{"compound": "clean molybdenum (110) surface", "system": "reaction C6H17N2Si* → CH2* + C5H15N2Si* at a full inhibitor layer of bis(dimethylamino)dimethylsilane (bound by SiMe2(NMe2)2 → SiC6H17N2* + ½ H2; 2.0 per nm²), 1.54 nm² cell", "method": "transition-state theory on r2SCAN+rVV10", "remark": "this method missed its lab check on layers' densities and losses; with estimated vibrations", "Arrhenius activation energy in the forward direction at 250 °C [eV]": 0.22, "common logarithm of the preexponential factor (in s⁻¹) of the forward rate constant at 250 °C": 12.8, "base-10 logarithm of the forward rate constant in s⁻¹ at 250 °C": 10.7, "log10 of the one-way (forward) rate per site in s⁻¹ at 250 °C, with no reverse reaction": 10.7}